{"compound": "Cd₂MgZnSeTe₃", "space_group": "Pm", "system": "m/n superlattice, m = 1, n = 1", "method": "HSE06@PBE", "calculated bandgap energy [eV]": 1.63}
{"compound": "BiSbTe3", "system": "sheet", "method": "PBE+D3", "IP [eV]": 5.13}